Calculated properties

We ran r2SCAN+U+rVV10 on monoclinic cobalt dioxide (space group C2/m) and found that its formation energy is -0.83 eV/atom.
We ran r2SCAN on monoclinic LaIn3S6 (space group P2_1/m) and found that its formation energy is -1.18 eV/atom.
We ran r2SCAN+U on monoclinic Tb2NiMnO6 (space group P2_1/c) and found that its formation energy is -2.89 eV/atom.
We ran r2SCAN on Cd2GeSiP4 (space group I-4) and found that its formation energy is -0.23 eV/atom.
When orthorhombic HfZr2N4 (space group Cmcm) is calculated with HSE06, the formation energy is -1.65 eV/atom.
We ran r2SCAN on half-Heusler LiCaP and found that its formation energy is -1.11 eV/atom.
We ran r2SCAN on monoclinic Na4MgSi2Se6 (space group C2) and found that its formation energy is -1.13 eV/atom.
When orthorhombic Sc2ZrN3 (space group Immm) is calculated with r2SCAN, the formation energy is -2.15 eV/atom.
When tetragonal HfCuSi2 (space group P4/nmm) is calculated with r2SCAN, the formation energy is -0.48 eV/atom.
When DyFe2Al (space group P-3m1) is calculated with r2SCAN, the formation energy is -0.19 eV/atom.
When MnFeB2 (space group Amm2) is calculated with r2SCAN, the formation energy is -0.39 eV/atom.
We ran r2SCAN on monoclinic MgSbF5 (space group P2_1/c) and found that its formation energy is -3.02 eV/atom.
We ran r2SCAN on cubic Ga4GeS4 (space group Pa-3) and found that its formation energy is -0.68 eV/atom.
When La2O3 (space group R-3) is calculated with r2SCAN, the formation energy is -3.65 eV/atom. Measurements on La2O3 (P-3m1) find a formation enthalpy of -1794.1 kJ/mol (298 K).
When rhombohedral Cs6Na2MnW6O24·12H2O (space group R-3m) is calculated with r2SCAN+U+rVV10, the formation energy is -1.70 eV/atom.
We ran r2SCAN on Zr4CN3 (space group R-3m) and found that its formation energy is -1.73 eV/atom.
We ran r2SCAN on triclinic TiSn4O10 (space group P-1) and found that its formation energy is -2.14 eV/atom.
When orthorhombic Zr8Bi (space group Cmcm) is calculated with r2SCAN, the formation energy is -0.09 eV/atom.
When triclinic MgV5O10 (space group P1) is calculated with r2SCAN+U, the formation energy is -2.52 eV/atom.
When monoclinic TiPN3 (space group C2/c) is calculated with r2SCAN, the formation energy is -1.02 eV/atom.
We ran r2SCAN on orthorhombic CaW3O9 (space group Cmcm) and found that its formation energy is -2.42 eV/atom.
When orthorhombic perovskite lanthanum vanadite is calculated with r2SCAN+U, the formation energy is -3.27 eV/atom.
We ran r2SCAN on rhombohedral LiCu4Se4 (space group R-3m) (no spin) and found that its formation energy is -0.33 eV/atom.
When orthorhombic Pd2SnGe (space group Pbcm) is calculated with r2SCAN, the formation energy is -0.41 eV/atom.